Simulation summary

compound, symmetry, system, method, result
Cl6 Cu2 Re1, R-3, -, r2SCAN+rVV10, cell volume per atom 21.1 Å^3/atom
Be1 C1 O3, P3_121, gap: G0W0, "the Bethe-Salpeter equation (on r2SCAN's bands, from G0W0's gap)", "calculated optical gap (first bright exciton, based on the G₀W₀ band gap) 8.22 eV"
I6 Mg2 Zr1, P3m1, "gap: HSE06, wavelength: 589, thickness: 500", HSE06 (with PBE's spin-orbit coupling added), calculated difference between the minimum direct and fundamental band gaps including spin–orbit coupling 0.00 eV
As2 Ge3, C2/m, -, r2SCAN, cell volume per atom 26.7 Å^3/atom